HSE06 on r2SCAN geometries predicts that a Ga atom (bonded to 4 O; to 5 O without the defect; 2.13 Å from the defect) at interstitial H (charge -1; as a hydroxyl; nearest metals Ga at 2.1 Å, Ga at 2.3 Å, In at 2.4 Å, Zn at 2.7 Å and Zn at 3.2 Å) in a-In–Ga–Zn–O with cation ratio In:Ga:Zn = 2:3:1 (remark: such values missed their lab check; a learned potential made the glass; the structure isn't a minimum in HSE06; metals trap two of the electrons, and in HSE06 such forms are almost never as stable as charge +1) has a quadrupole coupling C_Q of ⁷¹Ga of 24.4 MHz.

transition-state theory on RPBE with PBEsol's prefactor gives an adsorbed Co monomer on a pseudomorphic Ru double layer on Cu(111) (remark: not checked against measurements; the adatom is partly embedded, or the surface buckles under it; probably depends on the cell's size; the added element's arrangement is assumed) a rate per path of hopping in the easiest direction (25 °C) of 0.0097 s⁻¹, a rate per path of hopping in the easiest direction (100 °C) of 8.0 s⁻¹, a rate per path of hopping in the easiest direction (250 °C) of 17000 s⁻¹ and a rate per path of hopping in the easiest direction (400 °C) of 1.2e+06 s⁻¹.

r2SCAN+rVV10//rev-vdW-DF2 gives the reaction Si3H8* → SiH3SiHSiH3* + H* on Si-terminated NbSi2(10-12) precovered with 7.8 CH3O per nm² (1.53 nm² cell) (remark: the same calculation in rev-vdW-DF2 missed its lab check on clean surfaces' barriers; the surface itself rearranges; the layer rearranges into a higher form than its reference, and a lower one may exist; the barrier may be too low, as DFT didn't follow the whole path) a reverse activation barrier from the separately adsorbed products of 1.41 eV.

r2SCAN+rVV10 predicts that SiH3(NMe2) adsorbed on GaAs(110), with one OH on each top Ga and one H on each top As (associative (non-dissociative) adsorption at 0.74 nm⁻²) (remark: the surface is metastable, as it has a lower form; a bond of the surface opens) has a deformation energy of the surface of 2.04 eV, a deformation energy of the adsorbate of 1.48 eV, an interaction energy of the deformed adsorbate and surface of -4.27 eV and a nonlocal dispersion term of the adsorption energy of -0.38 eV.

HSE06 on r2SCAN geometries predicts that a hydroxyl's H at an O vacancy holding two H (charge +2) in amorphous In-Ga oxide (In:Ga = 1:1) (remark: such values missed their lab check, which had only other elements; a learned potential made the glass; some sites aren't minima in HSE06) has a size of the quadrupole coupling C_Q of ²H (mean over 8 sites) of 0.242 MHz, a size of the quadrupole coupling C_Q of ²H (lowest of 8 sites) of 0.191 MHz, a size of the quadrupole coupling C_Q of ²H (highest of 8 sites) of 0.284 MHz and a scatter (1σ) of the size of the quadrupole coupling C_Q of ²H (over 8 sites) of 0.034 MHz.

optB88-vdW//rev-vdW-DF2 gives the reaction SiH3Cl* → SiH3* + Cl* on Ni/Si-terminated NiSi(111) precovered with 8.6 CO per nm² (1.16 nm² cell) (remark: the same calculation in rev-vdW-DF2 missed its lab check on clean surfaces' barriers; the barrier may be too high, as the path starts above the reactants' lowest state; the surface itself rearranges; the layer rearranges into a higher form than its reference, and a lower one may exist) an energy of the transition state relative to the gas-phase reactant of 1.55 eV.

DD-PBE0 on HSE06 geometries gives Zr on C's site in C (Fd-3m) (charge -1, spin 1/2, about D2d symmetry, nucleus: C with 4 C at 1.48 to 1.57 Å, 2.61 Å from the atom with the most spin, mean of 8 alike) an isotropic ¹³C hyperfine coupling a of 54.0 MHz, an axial ¹³C hyperfine coupling b (A∥ = a + 2b) of 0.98 MHz and a net spin on the atom (in its Voronoi cell) of 0.016 electrons.

PBEsol (partly with r2SCAN force constants) + T-matrix gives Mn on Si's site in beta-Si3N4 (P63/m) (charge -2, 5 unpaired electrons) (remark: not checked against measurements; the defect's scattering is probably a little low; a charged defect's resonance can depend on the cell's size; leaves out scattering by the defect's spin or reorientation; this method makes the pure crystal's conductivity far too high) a lowest resonant phonon-scattering frequency (sharp or broad, from the scattering phase shifts) of 4.2 THz.

r2SCAN gives an O atom (bonded to 1 In and 2 Ga; 3.63 Å from the defect) at an O vacancy (charge 0; the missing O was bonded to 3 In and 1 Ga; nearest metals In at 1.7 Å, Ga at 2.1 Å, In at 2.3 Å, In at 2.4 Å and Ga at 3.0 Å) in amorphous In-Ga oxide (In:Ga = 1:2) (remark: not checked against measurements; a learned potential made the glass; with the core hole its sign may differ) an initial-state O 1s binding-energy shift (relative to its element's mean in the defect-free film) of 0.67 eV and an initial-state O 1s binding-energy shift (relative to the same atom without the defect) of 0.24 eV.

r2SCAN+rVV10//rev-vdW-DF2 predicts that HF bound to the Si-terminated (210) face of HfSi (unit cell with b < c < a) (remark: the same calculation in rev-vdW-DF2 missed its lab check on binding energies) has a harmonic free energy of adsorption at 10 Pa (200 °C) of 0.27 eV, a harmonic free energy of adsorption at 10 Pa (300 °C) of 0.48 eV and a harmonic free energy of adsorption at 10 Pa (400 °C) of 0.70 eV.

HISS gives a vanadium atom occupying a B lattice site in c-boron nitride (total spin moment of 2 μB in the 0 charge state and 3 μB in the -1 charge state) (remark: such values missed their lab check) a vertical emission energy if radiative (electron capture at charge 0) of 0.18 eV, a vertical photoionization energy (electron release from charge -1) of 1.31 eV, a vertical emission energy if radiative (hole capture at charge -1) of 5.34 eV and a vertical photoionization energy (hole release from charge 0) of 6.47 eV.

PBE0-D3(BJ)/SMD//B3LYP-D4 predicts that the aqueous oxidation of the Si-Si bond of SiF3-SiH2BH3⁻ (a cluster model of boron-doped silicon) by HO2⁻ (with 3 extra water molecules treated explicitly, 1 mol L⁻¹ etchant, oxidation via a multistep mechanism) (remark: this method missed its lab check; continuum solvation is poor at so high a charge) has a Gibbs energy barrier at 25 °C (largest rise from the reactants or any minimum reached first) of 30.2 kJ/mol and a log10 of the Eyring rate per bond in s⁻¹ (25 °C, 1 mol/L of etchant) of 7.5.

PBE0-D3(BJ) on r2SCAN+rVV10 geometries predicts that the reaction As-Se + HF → As-F + H-Se of one molecule with one As-Se bond in As₂Se₃ with an amorphous structure (one typical bond, r = 2.4 Å, θ(As–Se–As) = 106°, nearest neighbors of attacked As: 3 Se, of leaving Se: 2 As) (remark: the same calculation in r2SCAN+rVV10 missed its lab check on reaction energies; a learned potential made the glass) has a reaction energy (from the free gas and the empty glass, negative if favourable) of 0.52 eV.

r2SCAN on HSE06 geometries gives a Si vacancy in zirconium silicate (ZrSiO₄) (I4₁/amd, tetragonal) (charge 0, spin 1, about C1 symmetry, nucleus: O with 1 O at 1.20 Å and 2 Zr at 2.46 to 2.68 Å, 1.2 Å from the atom with the most spin) (remark: a lower, rearranged state exists; the state is in doubt; in a test radical the isotropic part was over 25% off the all-electron value) an isotropic ¹⁷O hyperfine coupling a of -46.6 MHz and an axial ¹⁷O hyperfine coupling b (A∥ = a + 2b) of 36.8 MHz.

PBEsol predicts that the band of the Zn-O stretch of OH bonded to two Zn (one mode per cell) at the reacting site after the step O-AlCl2* + H2O → O-AlCl(OH)* + HCl (earlier: AlCl3 monomer binds at O-H and loses Cl as HCl) on amorphous InGaZnO₄ with 6.9 OH/nm² (in-plane cell area of 1.2 nm²) (remark: not checked against measurements; one small patch, and a learned potential made the glass; the product may have lower forms; less sure, as it couples to atoms that were held) has an infrared intensity (per cell, field normal to the surface) of 2.8 km/mol.

PBE0-D3(BJ) on r2SCAN+rVV10 geometries gives one CH4 molecule in amorphous TiSi2O6 (at one cell's bottleneck, in a ring of 3 Ti, 4 Si and 7 O atoms, centred 2.17 Å from the nearest atom of the undisturbed glass, closest contact H to O 2.09 Å) (remark: not checked against measurements; a learned potential made the glass) a barrier to permeation (highest point of the easiest path through the glass, relative to the free gas) of 1.85 eV.

rev-vdW-DF2 predicts that the reaction SiH3Cl* → SiH3* + Cl* on Si-terminated PtSi(011) (axes b < a < c) precovered with 3.8 CH2CHCH2 per nm² (in-plane cell area 1.58 nm²) (remark: the barrier may be too high, as the path starts above the reactants' lowest state) has a Si-Cl distance in the transition state (breaking bond) of 2.31 Å, a magnitude of the transition state's imaginary frequency (rigid slab) of 205 cm-1, a net Bader charge on the adsorbate in the transition state of -0.16 e and a zero-point correction to the forward barrier of -0.03 eV.

PBEsol on HSE06 geometries gives a Hf atom occupying a Zr lattice site neighboring a Ti atom occupying a Zr lattice site in m-zirconia (charge -2, spin 1, about C1 symmetry, nucleus: Ti with 7 O at 2.15 to 2.34 Å, part of the defect and with the most spin) (remark: transition-metal guests' couplings missed their lab check; much of the isotropic part may be the PAW potential's error; the orbital term is left out, and may be large) an isotropic ⁴⁷Ti hyperfine coupling a of 26.4 MHz.

TASK predicts that oxygen vacancy near the HfSiO₄/Si(001) interface (0.7 Å into amorphous HfSiO₄ from interface 2 = lower (001) Si face against HfSiO₄, 2 Hf + 1 Si coordinated site) (remark: one site in one model; not converged with the cell's size; a lower structure may be missing; the same calculation in HSE06 missed its lab check) has an effective correlation energy U (charge +1) of -0.28 eV.

HSE06 ΔSCF on r2SCAN+rVV10 geometries gives a surface O atom (bonded to H and Hf, and to Sn of the adsorbate; level with the adsorbate-free surface's top heavy atom; one of 2 alike) beside intact adsorbed SnCl4 on amorphous HfO₂ with 6.7 OH groups/nm² (coverage = 0.84/nm2) (remark: its lab check passed, but had no case like this; one small patch, and a learned potential made the glass) a core-level O 1s binding energy (from the vacuum level of the adsorbate-free surface, calibrated to one measured line) of 536.59 eV and a core-level O 1s binding-energy shift (relative to the substrate's own line) of 2.24 eV.

rev-vdW-DF2 predicts that SiCl₂N(CH₃)₂ on the mixed silicon/titanium-terminated Ti₅Si₃ (0001) surface (remark: the program warned about an electronic state) has a shortest bond from adsorbate N to surface Ti of 2.35 Å, a shortest bond from adsorbate Si to surface Ti of 2.54 Å, a shortest bond from adsorbate Cl to surface Ti of 2.66 Å, a C-N bond length within the adsorbate of 1.48 Å, a N-Si bond length within the adsorbate of 1.79 Å and a Si-Cl bond length within the adsorbate of 2.17 Å.

r2SCAN gives vacancy-mediated vanadium diffusion in niobium carbide (NbC) (Fm-3m, cubic) (on the Nb sublattice, in a pair with one Nb vacancy) (remark: this method missed its lab check) an activation energy of diffusion at a fixed vacancy concentration of 4.42 eV.

HSE06 predicts that Cl at an interstitial site in gallium nitride (GaN) (in the q = +1 charge state) (remark: rough, as a distortion around the defect is nearly unstable) has a stretching force constant between Cl and N (the nearest N) of 23.9 eV/Å², a stretching force constant between Cl and Ga (the nearest Ga) of 10.8 eV/Å², a stretching force constant between Cl and Ga (the 2nd nearest Ga) of 6.6 eV/Å² and a stretching force constant between Cl and N (the 2nd nearest N) of 4.0 eV/Å².

harmonic transition-state theory on r2SCAN+rVV10//rev-vdW-DF2 gives the surface reaction Hf(NH₂)I₃_ads → HfI₃_ads + NH₂_ads at the Hf/N-terminated (100) surface of HfN (remark: the same calculation in rev-vdW-DF2 missed its lab check on barriers) a log10 of the forward rate constant in s⁻¹ (200 °C) of -2.7, a log10 of the forward rate constant in s⁻¹ (300 °C) of 0.0, a log10 of the forward rate constant in s⁻¹ (400 °C) of 2.0 and a log10 of the backward rate constant in s⁻¹ (300 °C, per site at unit coverages) of 10.3.

rev-vdW-DF2 on r2SCAN+rVV10 geometries predicts that one Ta atom adsorbed on a freestanding 1H-MoS₂ monolayer bearing one upper-surface V_S, at 4% biaxial tension (remark: the same calculation in r2SCAN+rVV10 missed its lab check) has a binding energy (at its deepest site, against the free atom, positive if bound) of 6.72 eV, an energy relative to the free atom (at the transition state for passing through) of -4.40 eV, an energy relative to an adatom on the pristine sheet (at its deepest site) of -3.04 eV and an energy relative to an adatom on the pristine sheet (at the transition state for passing through) of -0.71 eV.

PBEsol predicts that the band of the antisymmetric O-H stretch of hydrogen-bonded OH2 bonded to La (one mode per cell) at the reacting site before the step La-O-H* + HfCl4 → La-O-HfCl3* + HCl (earlier: LaCp3 binds at O-H and loses Cp as CpH, then H2O replaces the grafted group's Cp with OH, releasing CpH (twice)) on α-cristobalite SiO₂(101) slab bearing 4.9 single silanols (≡Si-OH) per square nanometer of surface (in-plane cell area of 1.6 nm²) (remark: not checked against measurements; other bonds also changed, which the equation doesn't show) has an infrared intensity (per cell, field normal to the surface) of 0.4 km/mol.

PBEsol predicts that Mg/Nb-substituted BaTiO₃ in the perovskite structure (1 Ti-site Mg and 2 Ti-site Nb per 8 f.u.) (minimum-energy configuration among those sampled, fully optimized, Cm symmetry, a ≤ b ≤ c in pseudocubic notation) (remark: the same calculation in PBEsol on the r2SCAN+rVV10 structure missed its lab check) has an optical permittivity along a of 5.65, an optical permittivity along b of 5.59 and an optical permittivity along c of 5.59.

r2SCAN predicts that an O atom (of a hydroxyl; neighbours In at 2.20 Å (which has 6 O), In at 2.20 Å (5 O), In at 2.48 Å (4 O); H at 0.967 Å; 0.97 Å from the defect) at interstitial H (charge -1; as a hydroxyl; nearest metals In at 2.5 Å, In at 2.5 Å, Zn at 2.9 Å, In at 2.9 Å and Zn at 3.0 Å) in a-In–Ga–Zn–O with cation ratio In:Ga:Zn = 2:1:3 (remark: such values missed their lab check; a learned potential made the glass; metals trap two of the electrons, and in HSE06 such forms are almost never as stable as charge +1; includes a lasting rearrangement of the glass) has a quadrupole coupling C_Q of ¹⁷O of -7.05 MHz and a field-gradient asymmetry η of 0.56.

r2SCAN ΔSCF on r2SCAN+rVV10 geometries gives a surface Ti atom (bonded to 5 O, and to N of the adsorbate; 1.5 Å below the adsorbate-free surface's top heavy atom; one of 2 alike) beside intact adsorbed Hf(NMe2)4 on hydroxyl-covered anatase TiO₂(001) with a terminal OH density of 4.7 × 10¹⁴ cm⁻² (coverage = 0.78/nm2) (remark: its lab check passed, but had no case like this; the real surface's full reconstruction is left out; its calibration, in a metal, may not carry over; at best metastable, as a reacted form is lower; less sure, as electrons probably drifted into a level that the hole pulls down; less sure for a transition metal in a compound) a core-level Ti 2p3/2 binding energy (from the vacuum level of the adsorbate-free surface, calibrated to one measured line) of 463.07 eV.

r2SCAN on r2SCAN+rVV10 geometries predicts that the adsorbed product of the step O-Ta(NMe2)4* + H2O → O-Ta(NMe2)3(OH)* + HNMe2 (earlier: Ta(NMe2)5 binds at O-H and loses NMe2 as HNMe2) on amorphous Ta₂O₅ with 4.7 OH groups/nm² (coverage = 0.79/nm2) (remark: one small patch, and a learned potential made the glass; the surface is metastable, as it has a lower form; the product may have lower forms) has a shift of the vacuum level by the adsorbate (relative to the adsorbate-free surface) of -0.37 eV.

r2SCAN gives aluminum substituting for indium together with added fluorine near the amorphous HfO₂/amorphous In₂O₃ interface (0.3 Å from interface 1 on the amorphous In₂O₃ side) (remark: one site in one model; the passivant doesn't stay bonded at the defect; not checked against measurements) a passivation reaction energy (negative if exothermic) exchanging atoms with F2 molecules (Fermi level at mid-gap of amorphous In2O3) of -1.76 eV and a passivation reaction energy (negative if exothermic) from HF, releasing 1/2 H2 (Fermi level at mid-gap of amorphous In2O3) of 1.06 eV.

harmonic transition-state theory on optB88-vdW//rev-vdW-DF2 predicts that SiH₂Cl₂* → SiHCl₂* + H* on CsCl-type RuSi(110), Ru/Si termination, 6.2 CO per nm² precoverage (in-plane cell area 0.97 nm²) (remark: the same calculation in rev-vdW-DF2 missed its lab check on clean surfaces' barriers) has a log10 of the forward rate constant in s⁻¹ (200 °C) of 6.4, a log10 of the forward rate constant in s⁻¹ (300 °C) of 7.6, a log10 of the forward rate constant in s⁻¹ (400 °C) of 8.4, a log10 of the backward rate constant in s⁻¹ (300 °C, per site at unit coverages) of 4.5 and a log10 of the reaction probability per collision from the gas (300 °C, if the layer doesn't block it) of -1.0.